First-principles data

PbMg₃S₄ in R3m, at p = 4 GPa
functional: BLYP
remark: doubtful
reciprocal of the direction-averaged inverse hole effective mass: 2.074 m0

GaNbO4 in Pmc21, +1.5% shear strain between [100] and [010]
functional: GGA-PBE
reciprocal of the direction-averaged inverse hole effective mass: 3.761 m0

NaZnHCl₂ in Pmmm, at p = 10 GPa
functional: GGA-PBEsol
reciprocal of the direction-averaged inverse hole effective mass: 0.975 m0

BaPbZr₂O₆ in Pmm2, uniaxial [001] strain of +3%, laterally clamped
functional: r²SCAN
remark: doubtful
reciprocal of the direction-averaged inverse hole effective mass: 1.892 m0